DFT (r2SCAN) gives TbCuGe (P-6m2) a heat of formation of -0.73 eV per atom.
DFT (r2SCAN) gives LiCuFe2Se4 (Fmm2) a maximal altermagnetic spin-splitting energy of 0.27 eV, a mean altermagnetic spin-splitting energy ⟨ΔE⟩ of 0.073 eV and an altermagnetic (AM) stabilisation energy ΔE = min(E_non-AM) − min(EAM) of 6.8 meV per magnetic atom.
DFT (r2SCAN) gives NbHg (P4/nmm) a ρ of 12.54 g/cm^3, a decomposition energy (negative if stable) of 162 meV atom⁻¹, a cohesion energy of 3.28 eV per atom and a density of states at the Fermi level of 0.54 per eV per atom.
r2SCAN+rVV10 gives NbSiSe4Br4 (P1) (NM calculation) a ρ of 4.15 g/cm^3 and a cohesion energy of 3.56 eV per atom.
DFT (r2SCAN) gives TlNbF6 (R-3) an average volume per atom of 16.2 A^3/atom.
DFT (r2SCAN) predicts that Sc2BC2 (I4/mmm) has a total magnetic moment per atom of 0.00 Bohr magnetons per atom.
r2SCAN+rVV10 gives Cr(BF4)F (C2/c) an average volume per atom of 12.7 A^3/atom.
HSE06 under pressure (with r2SCAN's cells and pressures) predicts that Ca4LaSbTe4 (I4/m) has a derivative of the minimum direct HSE06 bandgap with respect to ln V of 2.56 eV.
r2SCAN+U gives BeAl2VO6 (Pna21) a shear modulus G of 141 GPa and a Young's modulus of 352 GPa.
DFT (r2SCAN) gives Heusler Ba2HgPb a heat of formation of -0.74 eV per atom.
DFT-PBE predicts that Ca4P2O (I4/mmm) has an average volume per atom of 21.9 A^3/atom.
DFT (r2SCAN) predicts that Ba2TaO3(BO3) (P-1) has a ρ of 6.10 g/cm^3, a decomposition energy (negative if stable) of 35 meV atom⁻¹ and a cohesion energy of 6.66 eV per atom.